Relaxed structures from a DFT study of the aqueous cleavage of the Ge-O bond of Ge(GeH3)2(OH)-OGeH3 (a cluster model of germanium's native oxide) by H3PO4; 3 further explicit waters

They can include metastable forms and fragments. Learned potentials proposed many of the starting structures.

The reactants' complex (4 Ge, 19 H, 9 O and 1 P atoms, singlet), relaxed in B3LYP-D4 in a continuum of water:
33
pbc="F F F"
O -0.917 -1.082 -0.518
Ge -1.546 0.127 0.701
Ge -3.445 1.208 -0.384
Ge -1.574 -0.949 2.9
O -0.17 1.365 0.719
Ge -0.089 2.821 1.841
O 0.016 -0.195 -2.723
P 1.207 0.823 -2.589
O 2.382 0.083 -1.835
O 0.729 1.996 -1.65
O 1.637 1.32 -3.912
O 2.177 -0.092 0.706
O 1.122 -2.622 0.395
O 2.473 -2.776 -1.962
H -0.238 -1.697 -0.138
H -4.622 0.223 -0.478
H -3.852 2.434 0.451
H -3.009 1.651 -1.792
H -2.466 -0.15 3.864
H -0.13 -0.994 3.432
H -2.125 -2.377 2.74
H 1.412 3.097 1.984
H -0.756 2.391 3.155
H -0.845 3.957 1.139
H -0.364 -0.558 -1.84
H 2.32 0.032 -0.802
H 0.363 1.735 -0.74
H 1.366 0.451 0.845
H 1.863 -1.021 0.796
H 1.054 -3.438 0.912
H 1.611 -2.845 -0.438
H 2.477 -1.803 -2.08
H 1.939 -3.113 -2.698

The products' complex (4 Ge, 19 H, 9 O and 1 P atoms, singlet), relaxed in B3LYP-D4 in a continuum of water:
33
pbc="F F F"
O 1.671 -0.432 1.52
Ge -0.112 -0.52 1.854
Ge -0.434 -2.338 3.445
Ge -1.102 1.71 2.047
O 2.043 1.471 -0.338
Ge 3.453 1.209 -1.465
O -1.916 -1.316 -1.984
P -0.621 -0.879 -1.222
O -0.294 0.574 -1.395
O 0.451 -1.844 -1.833
O -0.802 -1.273 0.276
O -2.26 2.447 -1.547
O -3.903 0.313 -1.802
O 2.431 -2.324 -0.261
H 2.229 -1.673 0.463
H 0.106 -1.901 4.816
H -1.937 -2.647 3.54
H 0.336 -3.568 2.934
H -0.279 2.723 1.237
H -1.111 2.105 3.534
H -2.542 1.64 1.513
H 3.242 -0.122 -2.204
H 3.502 2.397 -2.442
H 4.67 1.176 -0.531
H -4.413 0.37 -2.625
H -1.496 1.826 -1.446
H 1.883 0.331 0.913
H -3.424 1.181 -1.723
H 3.252 -2.004 -0.666
H -2.718 -0.68 -1.923
H -2.353 2.871 -0.681
H 1.261 -2.041 -1.234
H 1.188 1.22 -0.769

An intermediate (4 Ge, 19 H, 9 O and 1 P atoms, singlet), relaxed in B3LYP-D4 in a continuum of water:
33
pbc="F F F"
O 0.247 2.541 -0.014
Ge -0.207 0.326 -0.973
Ge 1.787 0.764 -2.317
Ge -2.515 1.012 -1.377
O 0.034 -0.187 0.768
Ge 1.475 0.176 1.845
O 0.584 -3.764 -1.139
P -0.723 -2.881 -0.975
O -0.898 -2.618 0.585
O -1.877 -3.631 -1.527
O -0.435 -1.508 -1.623
O -1.544 3.116 1.938
O 2.752 -2.601 -0.191
O -2.239 0.489 2.222
H -0.41 2.796 0.688
H 1.46 0.308 -3.75
H 2.97 -0.06 -1.778
H 2.144 2.258 -2.303
H -2.7 1.127 -2.902
H -2.835 2.356 -0.708
H -3.433 -0.096 -0.832
H 1.042 1.321 2.769
H 2.644 0.555 0.929
H 1.706 -1.135 2.607
H 1.425 -3.332 -0.795
H -1.847 2.196 2.141
H 2.818 -1.701 -0.552
H -1.082 3.412 2.737
H -2.132 0.128 3.115
H -0.515 -1.727 0.844
H 3.576 -3.037 -0.461
H -1.452 0.171 1.721
H 0.182 3.228 -0.694

An intermediate (4 Ge, 19 H, 9 O and 1 P atoms, singlet), relaxed in B3LYP-D4 in a continuum of water:
33
pbc="F F F"
O 2.293 -2.351 -0.29
Ge 0.142 -1.235 -0.445
Ge -0.684 -3.163 0.798
Ge 0.614 -0.867 -2.82
O -1.49 -0.07 -0.31
Ge -3.165 -0.403 -1.071
O 1.777 1.697 -0.868
P 2.232 0.876 0.436
O 3.432 0.063 0.038
O 2.359 1.791 1.622
O 0.994 -0.097 0.724
O 0.039 3.001 2.239
O -0.569 0.329 3.067
O -0.762 2.452 -0.262
H 2.554 -2.812 -1.102
H -0.002 -3.14 2.174
H -0.302 -4.431 0.021
H -2.21 -3.049 0.94
H 2.123 -0.692 -3.034
H 0.112 -2.114 -3.57
H -0.167 0.376 -3.275
H -3.428 0.817 -1.955
H -4.119 -0.539 0.117
H -2.933 -1.706 -1.838
H 0.874 2.097 -0.765
H 2.891 -1.558 -0.222
H -0.593 2.781 0.663
H 0.955 2.646 2.069
H 0.154 3.899 2.586
H -0.014 0.067 2.305
H -0.54 1.304 3.015
H -1.256 0.912 -0.28
H -1.309 3.117 -0.707

A reactant or product on its own (3 Ge, 9 H, 5 O and 1 P atoms, singlet), relaxed in B3LYP-D4 in a continuum of water:
18
pbc="F F F"
O -1.676 0.884 -1.978
P -0.561 1.823 -1.356
O -0.99 3.235 -1.379
O 0.78 1.551 -2.183
O -0.204 1.254 0.041
Ge 0.011 -0.535 0.612
O -0.926 -1.365 -0.737
Ge -1.376 -0.614 2.62
Ge 2.401 -1.011 0.392
H -0.344 -1.875 -1.325
H 0.777 1.908 -3.088
H -1.548 -0.066 -1.696
H -0.771 0.346 3.655
H -2.794 -0.173 2.225
H -1.376 -2.056 3.151
H 2.697 -2.345 1.094
H 2.73 -1.097 -1.107
H 3.171 0.137 1.06
